Calculated properties

Formula & Space group & System & Theory & Remark & Electronic density of states near the Fermi level (within about 0.4 eV) [states/eV per atom] \\
\hline
tetragonal potassium iridium oxide KIr$_4$O$_8$ & I4/m & - & SCAN & doubtful & 0.532 \\
cubic K-Pb compound KPb$_2$ & Fd-3m & - & PBE & doubtful & 0.673 \\
monoclinic Lu-Zr-Pt compound LuZrPt$_4$ & C2/m & - & PBEsol & - & 0.695 \\
Nb$_2$CAl MAX phase & - & neutral Al-site vacancy (V$_{\mathrm{Al}}$), 32-atom host supercell & PBEsol & - & 0.461 \\
hexagonal C2 Nb1 Si1 & P6$_3$mc & - & PBEsol & - & 0.383 \\
NaAg2 & Fd-3m & - & r2SCAN & - & 0.276 \\
ZnSiCS & R3m & - & PBE+D3(BJ) & - & 0.220 \\
C15b Laves phase CaMgNi$_4$ & - & In-on-Mg substitution (In$_{\mathrm{Mg}}$), 1 out of 4 & LAK & - & 0.853 \\
β1-NiZn & - & - & LDA & - & 0.353 \\
cubic C1 Si7 & P-43m & neutral Cu interstitial (Cu$_{\mathrm{i}}$), 32-atom host supercell & r2SCAN & - & 0.126 \\
orthorhombic ordered Zr$_{0.5}$Ti$_{0.5}$Si$_2$ & Amm2 & neutral Si-site vacancy (V$_{\mathrm{Si}}$) (site 2 of 4), 30-atom host supercell & PW91 & - & 0.295 \\
nickeline (NiAs) & P63/mmc & (11-20) surface, 3.6 Å film & revPBE+SOC & - & 0.545 \\
cubic cobalt nickel silicide Co$_3$NiSi$_8$ & Pm-3m & As-on-Si substitution (As$_{\mathrm{Si}}$), doped with 12.5% arsenic & LAK & - & 0.242 \\
monoclinic ordered Ta$_{0.375}$Nb$_{0.625}$N & Pm & Zr-on-Nb substitution (Zr$_{\mathrm{Nb}}$) (site 1 of 5), 1 out of 10 & PBEsol & - & 0.226 \\
Ti5Al2C3 & R-3m & Mg substituting for Ti (site 1 of 3), 1 in 20 & LDA & - & 0.338 \\
Nb1 S3 Se3 W2 & - & neutral W-site vacancy (V$_{\mathrm{W}}$) (site 2 of 2) in a sheet, 27-atom host supercell & r2SCAN+SOC & - & 0.414 \\